Simulation summary

| Crystal | Symmetry | Theory | Nearest neighbours (Si–O) [Å] | Nearest neighbours (Si–N) [Å] | Nearest neighbours (Ra–N) [Å] |
|---|---|---|---|---|---|
| RaSi6ON8 | Imm2 | DFT-r2SCAN | 1.62 | 1.67 | 2.89 |